First-principles data

PET-OMat-S (machine-learned potential) run on In3Al2GaSe4Te2, sheet finished: alloy formation energy referenced to the corresponding In3Ga3Se4Te2 and In3Al3Se4Te2 sheets = 2.794 meV per atom